First-principles data

vapor-phase ligand metathesis of HfI4 with TiCl4 giving HfClI3 and TiCl3I by transition-state theory with Eckart tunneling on ωB97M-V//ωB97X-D3(BJ) (remark: not checked against measurements; a lower saddle may exist; overstated, as the saddle lies below the reactants) => log10 of the reaction probability per collision (100 °C, high-pressure limit) -4.4, log10 of the reaction probability per collision (200 °C, high-pressure limit) -4.7, log10 of the reaction probability per collision (300 °C, high-pressure limit) -4.8, log10 of the reaction probability per collision (400 °C, high-pressure limit) -4.9
Cu in Fm-3m, randomly distributed substitutional Ar on Cu sites, 2.9 defects per 100 lattice sites by r2SCAN on PBEsol geometries (remark: the lattice partly rebuilt itself on relaxing; a cell changed shape, which a film might not allow) => rough share of the projected density of states at the Fermi level (on Cu) 99 %, rough share of the projected density of states at the Fermi level (on Ar) 1 %
Pd_1 on Nb(110) by transition-state theory on PBEsol with r2SCAN+rVV10's prefactor (remark: the same calculation in r2SCAN+rVV10 missed its lab check on barriers) => rate per path of hopping in the easiest direction (25 °C) 25000 s⁻¹, rate per path of hopping in the easiest direction (100 °C) 910000 s⁻¹, rate per path of hopping in the easiest direction (250 °C) 5.5e+07 s⁻¹, rate per path of hopping in the easiest direction (400 °C) 5.3e+08 s⁻¹
Zn_Hf near the a-HfO2/a-InGaZn4O7 interface, site in the amorphous HfO2 film, 2.5 Å off interface 1, CN = 7 (O) by HISS (remark: one site in one model; the same calculation in HSE06 missed its lab check) => effective correlation energy U (charge 0) 0.51 eV, effective correlation energy U (charge -1) -0.13 eV
amorphous indium-gallium oxide (3:1 In:Ga), O atom (bonded to 3 In and 1 Ga at 2.02 to 2.37 Å), defect-free, melt-quenched sample 6 by HSE06 on r2SCAN geometries (remark: such values missed their lab check; a learned potential made the glass) => quadrupole coupling C_Q of ¹⁷O 2.45 MHz
AlN(0001) with 75% F coverage relative to the top-layer Al sites, surface F atom (bonded to Al; 0.1 Å below the adsorbate-free surface's top heavy atom; F-Al 1.68 Å) beside intact adsorbed SiH4, adsorbed at an areal density of 1.00/nm² by HSE06 ΔSCF on r2SCAN+rVV10 geometries (remark: its lab check passed, but had no case like this; the slab has an unscreened polarization field; the slab's own field lowers the top's lines by roughly 0.55 eV against the substrate's; a bond of the surface opens) => core-level F 1s binding energy (from the vacuum level of the adsorbate-free surface, calibrated to one measured line) 690.67 eV
anatase TiO2 in I4_1/amd, Sc_Ti defect, total magnetic moment 0 μB for q = +1 and 1 μB for q = 0 by DD-r2SCAN (remark: the same atoms are lower as another defect; the spin is unsure; may be a broken-symmetry spin state) => mass-weighted displacement ΔQ between the charge states (+1/0) 2.50 amu^½ Å, largest displacement of an atom between the charge states (+1/0) 0.20 Å
N2H4* → NH2NH* + H* on Ru(10-15) precovered with 2.2 tmm nm⁻², 1.35 nm² cell, tmm: trimethylenemethane by optB88-vdW//rev-vdW-DF2 (remark: the same calculation in rev-vdW-DF2 missed its lab check on clean surfaces' barriers; the layer has a lower arrangement that the search missed; counts from the reactant's rearranged layer; the search may have missed a lower arrangement of the layer) => energy of the transition state less that on the clean surface, both relative to the gas 0.11 eV
MgO in Fm-3m, Pd_Mg defect, charge -1, spin 1/2, about D4h symmetry, nucleus: Pd with 6 O at 2.24 to 2.38 Å, part of the defect and with the most spin by r2SCAN on HSE06 geometries => net spin on the atom (in its Voronoi cell) 0.752 electrons
Ni2Al3 in P-3m1, interstitial bromine diffusion, at the energy minimum Br displaces one Ni atom and sits on its lattice site by r²SCAN (remark: not checked against measurements; the lowest interstitial has a host atom off its site, which may take a high barrier to reach; reaching this path from the most stable site may cost more) => migration barrier for diffusion within the (001) plane (without zero-point energy) 1.04 eV, migration barrier for diffusion within the (001) plane (with zero-point energy) 1.03 eV
CH dissociation (CH* → C* + H*) on Rh(211) with atomic carbon preadsorbed at 5.6 nm⁻², supercell area of 1.07 nm² by harmonic transition-state theory on r2SCAN+rVV10//rev-vdW-DF2 (remark: the same calculation in rev-vdW-DF2 missed its lab check on clean surfaces' barriers; the layer rearranges into a lower form than its reference; the layer has a lower arrangement that the search missed; the surface itself rearranges; counts from the reactant's rearranged layer; the slab's lower magnetic state isn't used) => log10 of the forward rate constant in s⁻¹ (200 °C) 1.5, log10 of the forward rate constant in s⁻¹ (300 °C) 3.6, log10 of the forward rate constant in s⁻¹ (400 °C) 5.1, log10 of the backward rate constant in s⁻¹ (300 °C, per site at unit coverages) 5.1
hexagonal GaN, Be_Ga-F_N pair, net charge -1 e by r²SCAN (remark: such values missed their lab check) => initial-state N 1s binding-energy shift from the perfect crystal (mean over 2 atoms 2.0 Å from the defect's centre) -0.93 eV, initial-state N 1s binding-energy shift from the perfect crystal (one atom 2.3 Å from the defect's centre) -0.68 eV, initial-state N 1s binding-energy shift from the perfect crystal (one atom 2.9 Å from the defect's centre) -0.41 eV, initial-state N 1s binding-energy shift from the perfect crystal (mean over 2 atoms 3.8 Å from the defect's centre) -0.53 eV, initial-state N 1s binding-energy shift from the perfect crystal (mean over 2 atoms 4.6 Å from the defect's centre) -0.56 eV
gaseous SnClI3, name: chlorotriiodotin by binary-encounter-Bethe (BEB) theory on G0W0 levels//ωB97X-D3(BJ) (remark: not checked against measurements) => electron energy at the peak of the ionization cross section 56 eV
the reaction SiH3N(CH3)2* → N(CH3)2* + SiH3* on Si-terminated C54-TiSi2(111) precovered with 8.8 Si per nm², 1.36 nm² cell by RPBE//rev-vdW-DF2 => reverse activation barrier from the separately adsorbed products 1.15 eV, energy of the transition state relative to the gas-phase reactant 0.84 eV
baddeleyite-type HfO2, N_O-Nb_Hf pair, charge +1, spin 1/2, on the O site with 3 Hf at a mean 2.08 Å, about C1 symmetry, nucleus: O with 3 Hf at 2.04 to 2.13 Å, 2.79 Å from the atom with the most spin by PBEsol on HSE06 geometries (remark: this charge is never the stable one) => isotropic ¹⁷O hyperfine coupling a -5.03 MHz, axial ¹⁷O hyperfine coupling b (A∥ = a + 2b) -5.82 MHz, net spin on the atom (in its Voronoi cell) 0.037 electrons
diffusion of Al along the Rh(111)–β-Si3N4(0001) coincidence boundary, commensurate 25:3 interface supercell, rotated 30°, Si3N4 strained 2%/2% by RPBE (remark: the same calculation in r2SCAN missed its lab check; an idealized interface) => segregation energy from its most stable site in bulk Rh (negative if bound) -0.35 eV